{"formula": "SnTa2GeO8", "sg": "I-4", "xc": "DFT (PBE)", "remark": "doubtful: the cell and its end members may not have kept one structure", "mixing enthalpy with respect to I-42m Sn3GeO8 and I-42m Ta3GeO8 [meV atom⁻¹]": -68.31}